When the point defect Ga_Si in β-trisilicon tetranitride (neutral spin-1/2 defects at 1×10²⁰ cm⁻³, direction-averaged) is calculated with HSE06 (partly with r2SCAN force constants) + T-matrix and Boltzmann transport (remark: the same calculation in r2SCAN missed its lab check; leaves out scattering by the defect's spin or reorientation; may not be converged in the phonon mesh; this method makes the pure crystal's conductivity far too high; a defect's relative effect may be much too large), the relative lowering of the 300 K lattice thermal conductivity is 61 %.
We ran HSE06 ΔSCF on r2SCAN geometries on an O atom (neighbours Zn at 1.91 Å (which has 4 O), In at 2.08 Å (6 O), In at 2.13 Å (6 O)) in a-InZnO (In:Zn = 1:5) (no defects, quench #5) (remark: not checked against measurements; a learned potential made the glass) and found that its ΔBE(O 1s) relative to the O mean in the defect-free film is -0.49 eV.
When the wet-etch step in which aqueous H2O2 breaks the Al-O bond of the Al2O3 cluster model Al(OH)F(H2O)-OAl(OH)2(H2O) while keeping its own O-O bond (explicit solvation by 3 further H2O, 1 mol dm⁻³ etchant, mechanism in which the metal first coordinates the new ligand) is calculated with r2SCAN-D4/SMD//B3LYP-D4 (remark: this method missed its lab check; includes the metal's uptake of water; the metal may hold too few waters; forms with a further bridge, which can be much lower, were left out), the Gibbs free energy of association of the separated reactants into the reactant complex at 25 °C is -35.5 kJ mol⁻¹.
We ran rev-vdW-DF2 on an ordered monolayer of the carboxylic acid C5H10O2 (R-COOH → RCOO* + ½ H2, R = butyl) on bare WC(0001), ending in W (5.47 molecules per square nanometre, with 2 in the computational cell) (remark: not checked against measurements; a carboxylate has bent over, and binds through its carbon too) and found that its reaction energy per molecule relative to the uncoated surface and gas-phase molecules (negative = favorable) is -2.40 eV and its monolayer formation energy per unit area from the uncoated surface and the gas (negative if favourable) is -13.1 eV/nm².
When the band of the antisymmetric deformation of CH3 bonded to Si (4 modes per cell) at the reacting site after the step O-H* + SiMe3(OMe) → O-SiMe2(OMe)* + CH4 on Q³ α-cristobalite SiO2(101) surface (4.9 SiOH nm⁻²) (slab model with a cell area of 1.6 nm²) is calculated with DFT-PBEsol (remark: not checked against measurements; the product may have lower forms; rough, from few k-points), the sum of the two in-plane components of the infrared intensity per cell is 8.2 km/mol.
We ran DFT (LDA) on Li and Ga co-doped wurtzite ZnO (16.7% and 16.7% of cation sites, respectively) (fully relaxed, single Zn32Li8Ga8O48 SQS) (remark: not checked against measurements) and found that its unit-cell dimension a is 3.167 Å and its lattice parameter c is 5.083 Å.
When the Si dangling bond with one O and two C back-bonds close to the interface between a SiO2 overlayer and 3C-SiC(001) (0.8 Å into the 3C-SiC from interface 1, total charge 0, reaction: Si• + HF → Si-F + H) is calculated with r2SCAN+rVV10 (remark: one path at one site in one model; the released atom ends up bonded, not free; not checked against measurements), the energy of the reaction-path starting point relative to the neutral dangling bond and HF at infinite separation is -0.50 eV and the transition-state energy relative to the isolated neutral dangling bond and gas-phase HF is 0.99 eV.
We ran r2SCAN+rVV10 on a wurtzite-type AlN(0001) layer contacted on both sides by grounded CoAl(110) electrodes (8 cation planes thick, CsCl-type CoAl strained to fit the film, abrupt single-domain model, polarized from bottom to top, with one N vacancy in the outermost layer at the bottom interface, one per 42 Å², neutral cell, planes counted from the interface that the polarization points away from) (remark: not checked against measurements) and found that its defect-induced band shift in cation layer 7 with respect to the Fermi level is -0.06 eV and its defect-induced band shift in cation layer 8 with respect to the Fermi level is -0.02 eV.